First-principles data

| Crystal | Space group | Case | Theory | Result |
|---|---|---|---|---|
| Ac₂O₃ (actinium oxide) | P3̄m1 | substitutional N on the O site (N_O) (6-fold site), 1 in 27 | DFT-r2SCAN | net spin magnetic moment per cell 1 Bohr magnetons |
| BaSrUNiO₆ | F4̄3m | - | DFT-PBEsol | Hill shear modulus 53.24 GPa; VRH Young's modulus 141.0 GPa; ω_max(Γ) of the simulation cell 718.1 1/cm; isotropic Poisson ratio (VRH) 0.324; longitudinal wave speed cL in a polycrystal 5.223 km s⁻¹; polycrystalline shear wave velocity 2.666 km s⁻¹ |
| Sr₃YPt₈ | Cm | - | OFR2 | D(E) averaged from about 0.4 eV below to about 0.4 eV above EF 0.594 states/eV per atom |
| Mg₂YIn₃ | Cmmm | (100) facet, 9.0 Å film | DFT-PBEsol | D(E) averaged from about 0.2 eV below to about 0.2 eV above EF 0.610 states/eV per atom |